{"compound": "amorphous InGaZnO4 with 6.9 OH per nm²", "system": "band of the W-F stretch of F bonded to W (the higher in wavenumber of 2 such; one mode per cell) at the reacting site before the step O-H* + O-WF5* → (O)2WF4* + HF (earlier: WF6 binds at O-H and loses F as HF), 1.2 nm² cell", "method": "r2SCAN+rVV10", "remark": "one small patch, and a learned potential made the glass", "average interatomic distance in the bonds that stretch [Å]": 1.864, "bond-parallel Cartesian force constant k_∥ between the two bonded atoms [eV/Å²]": 24.4}
{"compound": "monoclinic Ga2O3", "system": "In–Zn defect pair (In(Ga)–Zn(Ga)), charge 0, spin 1/2, on the Ga site with 4 O at a mean 1.84 Å and the Ga site with 6 O at a mean 2.00 Å, about Cs symmetry, nucleus: Ga with 4 O at 1.83 to 1.87 Å, 4.44 Å from the atom with the most spin, mean of 2 alike", "method": "r2SCAN on HSE06 geometries", "local spin population from Voronoi analysis [electrons]": 0.000}
{"compound": "Ru-Ti compound RuTi", "space_group": "Pm-3m, No. 221", "system": "vacancy-assisted Be migration, on Ru's site, paired with a vacancy of Ru", "method": "RPBE on r2SCAN geometries", "remark": "not checked against measurements; a structure wasn't relaxed in its final electronic state", "binding energy of the solute–vacancy pair (positive values mean binding) [eV]": 0.00}
{"compound": "cubic Y2O3", "space_group": "Ia-3", "system": "Ge on Y's site next to Si on Y's site, charge +1, spin 1/2, on the Y site with 6 O at a mean 2.28 Å and the Y site with 6 O at a mean 2.28 Å, about C1 symmetry, nucleus: O with 3 Y at 2.17 to 2.24 Å, 2.59 Å from the atom with the most spin, the lower in isotropic coupling's size of 2 such", "method": "HSE06", "remark": "this charge is never the stable one", "¹⁷O HFC principal value A_ii (lowest in magnitude) [MHz]": -30.0, "¹⁷O A-tensor eigenvalue of intermediate magnitude [MHz]": -30.1, "principal component of A(¹⁷O) with the largest absolute value [MHz]": -58.9, "core-polarisation term of the isotropic ¹⁷O HFCC [MHz]": 7.54}
{"compound": "monoclinic HfO2", "system": "Pb on the Hf site, charge +1, spin 1/2, about C1 symmetry, nucleus: Hf with 7 O at 2.04 to 2.21 Å, 2.14 Å from the atom with the most spin", "method": "DD-PBE0 on HSE06 geometries", "local spin population from Voronoi analysis [electrons]": -0.014}
{"compound": "reaction Rh(MeCp)* → Rh* + (MeCp)* on Rh(100)", "method": "RPBE//rev-vdW-DF2", "remark": "a ligand is bound by another atom than usual; an adsorbate's ring lies on the surface, and has nearly left its metal", "barrier height from the adsorbed reactant to the transition state [eV]": 0.16}
{"compound": "reaction Si2H6* → SiH3SiH2* + H* on Si-terminated IrSi(011) (axes b < a < c) precovered with 4.4 PF3 per nm²", "system": "1.57 nm² cell", "method": "RPBE//rev-vdW-DF2", "remark": "the surface itself rearranges; a bond is so stretched that an adsorbate may be little more than its pieces; the saddle has no imaginary mode on a rigid slab; the top lies below the separated reactants or products", "reverse activation barrier from the separately adsorbed products [eV]": -0.09}
{"compound": "hydroxylated bixbyite In2O3(111), with 3.4 bridging OH per nm²", "system": "reaction OH* + NH3 → NH2* + H2O (surface group's replacement), 1.78 nm² cell", "method": "HSE06-D3(BJ)//r2SCAN+rVV10", "remark": "not checked against measurements; the barrier may be largely the molecule's release from another site", "activation barrier from the adsorbed state [eV]": 0.97, "ΔE_TS with reactants at infinite separation as reference [eV]": -0.13, "reverse barrier from the adsorbed products [eV]": 0.41, "maximum uphill energy along the full pathway through desorption, from any state to any later one [eV]": 1.32}
{"compound": "MoH2(NH3)Cp2 adsorbed on Mo/N-terminated β-Mo2N(001)", "method": "optB88-vdW//rev-vdW-DF2", "remark": "the same calculation in rev-vdW-DF2 missed its lab check; an adsorbate's ring lies on the surface, and has nearly left its metal", "formation energy referenced to solid Mo and gas-phase CH4, NH3 and H2 [eV]": 7.46}
{"compound": "aqueous [La(C2H3O2)(OH)(H2O)7]⁺", "system": "capped square antiprismatic, singlet, ligand bound by 1 carboxyl O; ligand, in any protonation state: acetate", "method": "ωB97M-V/SMD//B3LYP-D4 with no outer waters", "Wiberg bond order of the La–O(carboxyl) bond": 0.32, "WBO(La–OH)": 0.37, "minimum La–water Wiberg bond order": 0.17, "max. WBI(La–OH2)": 0.24}
{"compound": "amorphous In-Ga-Zn-O (In:Ga:Zn = 1:2:1)", "system": "O atom (bonded to 1 In, 1 Ga and 1 Zn; 2.90 Å from the defect) at an O vacancy (charge 0; the missing O was bonded to 1 In and 2 Ga; nearest metals Ga at 1.5 Å, Ga at 1.6 Å, In at 2.3 Å, Zn at 2.9 Å and Zn at 2.9 Å)", "method": "LAK on r2SCAN geometries", "remark": "such values missed their lab check; a learned potential made the glass", "¹⁷O quadrupolar coupling constant C_Q [MHz]": 3.10}
{"compound": "bare GaN(10-10)", "system": "N atom (in C4H13N2Si; bonded to 2 C and Si, and to Ga of the surface) of reacted SiH(NMe2)3 (split into C4H13N2Si (on Ga and N) and C2H6N (on Ga)), coverage 1.01 per nm²", "method": "r2SCAN+rVV10", "remark": "other products may be lower", "bond distance R(N–C) [Å]": 1.49, "bond distance R(N–Si) [Å]": 1.89, "N–Ga bond length to the surface [Å]": 2.06, "vertical position with respect to the top non-H surface atom prior to adsorption [Å]": 1.8}